Calculated properties

1. oxygen adlayer on Mo(110): BEEF-vdW (Quantum ESPRESSO) energy of adsorption of oxygen at 1/4 ML surface coverage -4.04 eV, incremental adsorption energy of O from 1/4 to 1/2 ML coverage -3.84 eV, adsorption energy of oxygen on increasing the coverage from 1/2 to 1 ML -3.26 eV, ΔWF at 1/4 ML coverage 0.17 eV, ν(O–surface) at 1/4 ML coverage 477 1/cm
2. Ga-for-Si substitution at plane 4, site 1 (4-fold coordinated by Si) in a-Zr₀.₅₀Si₀.₅₀-on-Si contact sample 1: r2SCAN (VASP, relaxed) E_seg relative to the bulk -0.131 eV, ΔΦBn 0.677 eV, dopant-induced volume change -0.0458 Å³
3. Sb-for-Si substitution at plane 2, site 4 (4-fold coordinated by Si) in a-Ni₀.₅₀Si₀.₅₀-on-Si contact sample 4: PET-MAD (a learned potential, unrelaxed) E_seg relative to the bulk -0.485 eV
4. amorphous Ti₀.₅₀(Si,Ge)0.50 contact to Si₀.₅Ge₀.₅ with Si replaced by Ga at film site 2 (sample 1, neighbouring atoms 2 Ti, 3 Ge and 2 Si): PET-MAD (a learned potential, unrelaxed) E_seg relative to the bulk -0.135 eV
5. (112̄3) grain boundary in Ru with interstitial S at site 2 and substitutional S at the tight site: PET-MAD (a learned potential) average segregation energy per defect -0.947 eV, grain boundary excess energy 0.526 J m⁻², excess volume per unit area 1.05 angstrom
6. Σ11(113) GB in Cu with interstitial C at site 1 and substitutional C at the expanded site (2× supercell): PET-MAD (a learned potential) average segregation energy per defect -0.703 eV, grain boundary excess energy -0.717 J m⁻², excess volume per unit area 0.790 angstrom
7. N hopping along Si⁰-Ge(for Si³⁺)-CH2(for O) at a Si(110)/SiO2 interface, model A (entry 19: Si-Si 2.37 Å, Si-O-Si 139°): PET-MAD (a learned potential) net energy change on hopping -0.492 eV, migration energy barrier 3.82 eV
8. second variant of the Σ17(530) grain boundary in tungsten with boron occupying interstice 1 and carbon occupying interstice 2: r2SCAN (our DFT code, on a learned potential's structure, coarse mesh) average segregation energy per defect -3.73 eV, grain boundary excess energy -1.13 J m⁻²
9. adsorbed oxygen on a single-layer Co skin on Ir(111): r2SCAN (VASP, four layers) (remark: may be unconverged) ΔWF at 1/4 ML coverage 0.53 eV
10. Ge diffusion in a-SiO₂ model G along Si⁴⁺–O–Si⁴⁺ linkage 27 (∠Si–O–Si = 131°): PET-MAD (a learned potential) net energy change on hopping 0.752 eV, migration energy barrier 0.77 eV
11. adsorbed oxygen on a single-layer Pt skin on Ir(111): the mean of r2SCAN and BEEF-vdW energy of adsorption of oxygen at 1/4 ML surface coverage -0.636 eV, incremental adsorption energy of O from 1/4 to 1/2 ML coverage -0.0829 eV, adsorption energy of oxygen on increasing the coverage from 1/2 to 1 ML 1.02 eV, ΔWF at 1/4 ML coverage 0.40 eV, ν(O–surface) at 1/4 ML coverage 452 1/cm, energy of surface–subsurface layer interchange in the presence of chemisorbed O -0.071 eV/atom
12. Si hop via Si0–Si2+–O at the (001) Si/SiO₂ interface (model A, entry 24, d_Si–Si = 2.32 Å, θ_Si–O–Si = 139°): PET-MAD (a learned potential) net energy change on hopping -1.51 eV, migration energy barrier 0.134 eV